Computed values

When a 2D sheet of BiSbSeS₂ is calculated with HSE (remark: doubtful: it includes the strain energy of another functional's geometry), the alloy formation energy referenced to the corresponding BiSbS₃ and BiSbSe₃ sheets is 5.144 meV atom⁻¹.